Calculated properties

orthorhombic Hf₀.₅Zr₀.₅O₂ thin film between (111)-oriented TiN electrodes, with 5.6 additional oxygen atoms per square nanometer, mean line of the regular Hf atoms 3 to 5.5 Å from the metal in the orthorhombic Hf0.5Zr0.5O2 in a stack; PBEsol on r2SCAN geometries (remark: one small model of the interface; the oxide has a head-to-head domain wall; the frozen core made Hf's shifts 21% too large in test molecules); 1σ site-to-site variation in initial-state ΔBE(Hf 4f): 0.11 eV
HfO₂/Ga-terminated GaAs(001), mean line of the regular Hf atoms inside the amorphous HfO2 in a stack; PBEsol on HSE06 geometries (remark: one small model of the interface; the frozen core made Hf's shifts 21% too large in test molecules); 1σ site-to-site variation in initial-state ΔBE(Hf 4f): 0.26 eV